First-principles data

Si + S system (two neutral atoms in free space), lowest electronic state found, classical scattering by the repulsive part of the potential, by centre-of-mass energy
functional: scalar-relativistic ωB97M-V
remark: not checked against measurements
momentum-transfer cross section at 100 eV: 2.99 Å²
momentum-transfer cross section at 300 eV: 1.59 Å²
momentum-transfer cross section at 1000 eV: 0.724 Å²
momentum-transfer cross section at 3000 eV: 0.297 Å²

HfO2/SiO2 on Si(001), Si atom (bonded to 3 O at 1.66 to 1.68 Å and 1 Si at 2.56 Å; 1.5 Å from the defect's centre; 2.4 Å into the amorphous SiO2 from the Si/SiO2 interface at the channel's lower face) at an O vacancy (charge 0; 1.3 Å into the amorphous SiO2 from the Si/SiO2 interface at the channel's lower face) in a stack
functional: r2SCAN ΔSCF on HSE06 geometries
remark: atoms' shifts narrowly missed their lab check; one small model of the interface; the frozen core made Si's shifts 12% too large in test molecules; includes this model's interface dipole
ΔE_B(Si 2p) referenced to the mean E_B inside the Si without the defect: 3.29 eV

otherwise H-terminated Si(001)-(2×1), reaction SiCl3* + H* → SiCl2* + HCl(g) (elimination from an adsorbed fragment; the group's Cl leaves with the other site's H, and its Si atom bonds to that site) at the two atoms of one dimer (Ge-SiCl3 and Ge-H), 2.36 nm² cell
functional: rev-vdW-DF2//r2SCAN+rVV10
remark: not checked against measurements
net reaction energy to the desorbed, separated products: 1.98 eV
ΔE_r to the adsorbed product state, prior to desorption: 1.75 eV
energy required to desorb the gaseous product: 0.23 eV

oxidative addition (OA) reaction between gaseous Ru(dmbd)(CO)2 and H2O that produces gaseous RuH(dmbd)(OH)(CO)2, dmbd: 2,3-dimethylbutadiene
functional: ωB97M-V//ωB97X-D3(BJ)
remark: this method missed its lab check on transition metals' reaction enthalpies; a species has a lower, rearranged form
enthalpy of reaction at 298 K: 4.3 kJ mol⁻¹
Gibbs free energy of reaction at 100 °C and 1 bar: 62.9 kJ mol⁻¹
Gibbs free energy of reaction at 200 °C and 1 bar: 78.1 kJ mol⁻¹
Gibbs free energy of reaction at 300 °C and 1 bar: 93.1 kJ mol⁻¹
Gibbs free energy of reaction at 400 °C and 1 bar: 107.8 kJ mol⁻¹

dissociation step *CH3CH → *CH3 + *CH on the (0001) facet of Co
functional: rev-vdW-DF2
breaking C–C bond length in the transition state: 1.96 Å
magnitude of the imaginary vibrational wavenumber at the saddle point, slab kept rigid: 456 cm^-1
net Bader charge of the adsorbate at the transition state: -0.52 e
ΔE_ZPE‡ for the forward reaction: -0.05 eV

amorphous In-Zn oxide (In:Zn = 1:1), Zn atom (bonded to 4 O; 3.04 Å from the defect) at an O vacancy (charge +2; the missing O was bonded to 4 In; nearest metals In at 2.1 Å, In at 2.3 Å, In at 2.6 Å, In at 2.7 Å and Zn at 3.0 Å)
functional: HSE06 on r2SCAN geometries
remark: such values missed their lab check; a learned potential made the glass; includes a lasting rearrangement of the glass
⁶⁷Zn quadrupole coupling C_Q (eQV_zz/h): 14.3 MHz

gas-phase elimination of an atomic fluorine anion from C3F6⁻ to leave CF3CCF2, parent molecule: hexafluoropropene
functional: ωB97M-V//ωB97X-D3(BJ)
remark: not checked against measurements
dissociation energy at 0 K: 2.12 eV

silicon-I, N–vacancy complex (N_Si–V_Si), charge +1, atom: Si with 1 N at 1.84 Å and 3 Si at 2.37 to 2.42 Å, 1.8 Å from the defect
functional: HSE06 ΔSCF on r2SCAN geometries
remark: such values missed their lab check; one k-point can split like atoms by about 0.3 eV; the frozen core may make Si's shifts 10 to 20% too large
Si 2p core-level binding energy shift from the defect-free crystal: 1.15 eV